Simulation summary

compound & case & method & remark & mean F-Si ICOHP (added F bonded to 1 Si) [eV] & mean F-Si bond order ICOBI (added F bonded to 1 Si) \\
\hline
rearranged form of amorphous Si3N4 with F and NH, after adsorbing 0.9 HF per nm² & 1.16 nm² surface cell & r2SCAN+rVV10 & a rebuilt layer, which a real surface needn't reach; from a provisional projection; one patch of a glass that a learned potential made & -8.86 & 0.63 \\